trigonal BaZn2V2O8 (10-11) surface in #147, O-terminated, with Zn beneath, from the bulk band edges by r2SCAN → EA 3.02 eV
tetragonal AgGaTe2 (1 0 1) surface in #122, Ag-terminated, with Te beneath, from the bulk band edges by HSE06 → EA 4.02 eV
alpha-ZnP2 (0 0 1) surface, Zn-terminated, with P beneath, from the bulk band edges by r2SCAN → EA 3.47 eV
tetragonal Zn3MnSe4 (1 1 0) surface in #121, ZnMnSe2-terminated, with Zn2Se2 beneath, from the bulk band edges by HSE06 → EA 3.68 eV
O3-type NaCrO2 (10-14) surface, O-terminated, with NaCr beneath, from the bulk band edges by r²SCAN+U → EA 0.86 eV
monoclinic Sr2Co(BO3)2 (2 0 -1) surface in #12, O-terminated, with B beneath, from the bulk band edges by r²SCAN+U → EA 3.00 eV
Sr3Ta2O8 in C2/c, (001) surface, ending in half a plane of Sr over O, from the bulk band edges by HSE06 → EA 0.57 eV
rhombohedral BaMg(CO3)2 (0001) surface in #166, terminated by a half-occupied layer of Ba, with CO3 beneath, from the bulk band edges by r2SCAN → EA -1.06 eV
CrO2F2 in P21/c, (100) surface, ending in F over F and Cr, from the bulk band edges by HSE06 → EA 5.71 eV
orthorhombic CrF5 (1 0 0) surface in #57, F-terminated, with F and Cr beneath, from the bulk band edges by r²SCAN+U+rVV10 → EA 8.21 eV
monoclinic TbMoO4F (0 0 1) surface in #14, O-terminated, with F (out of OF), O (out of OF) and Mo beneath, from the bulk band edges by r2SCAN (remark: 4f levels left out) → EA 4.85 eV
tetragonal AgZn2GaSe4 (1 1 0) surface in #121, AgGaSe2-terminated, with Se beneath, from the bulk band edges by HSE06 → EA 4.25 eV